DFT results

TiYO [P4/nmm]
functional: HSE06
DOS near EF (about ±0.2 eV): 0.678 states/eV per atom

Rb2SeCl4IBr [I4mm], +1.5% shear strain between [100] and [001]
functional: r2SCAN
remark: doubtful: two programs disagree under PBEsol
nearest-neighbor distance averaged over all atoms: 2.751 angstrom

Zn₃HgMg₂O₆ [P3m1]
functional: SevenNet-l3i5 (machine-learned potential)
bulk modulus B: 111 GPa

Tl₂HgClF [I4̄m2]
functional: WC
remark: doubtful: it includes the strain energy of another functional's geometry
energy relative to the composition-weighted average of HgTl₂F₂ and HgTl₂Cl₂ in their I4/mmm forms: 90.56 meV/atom

Zn₂MgSe₂Te [P3m1]
functional: HSE12s
theoretical lowest direct bandgap: 1.517 eV

2H-SiGe
functional: HSE06
theoretical lowest direct bandgap: 1.144 eV

SrZnAs [C2/m]
functional: r2SCAN+SOC
formation energy per atom: -0.9 eV/atom

Na3In2GaO6 [P-31m], +1% uniaxial strain along [0001]
functional: r2SCAN+rVV10+SOC
E(ε) − E(0): 0.833 meV/atom
σ_uniaxial (tensile > 0): 2.241 GPa